ilmenite-type CuO3V in No. 148, Cd_V, substitution level 1/8 by DFT-r2SCAN -> lattice constant a 5.008 Å, lattice constant c 13.94 Å, mean distance from the doped site to its 3 nearest neighbours 2.108 Å, change in volume per atom 2.407 %
As3Ga3Ti10 in No. 189, Nb_Ti (next to 2 As, 3 Ga and 10 Ti), substitution level 1/20 by DFT-PBEsol -> substitution energy 0.41 eV